First-principles data

Compound & Symmetry & Case & Functional & Result \\
\hline
(11-20) TiRh surface & R-3m & 7.3 Å film & DFT-PBEsol & work function 3.93 eV \\
KCNS & Pbcm & (010) surface, 9.9 Å film & DFT-PBEsol & electron affinity 1.80 eV \\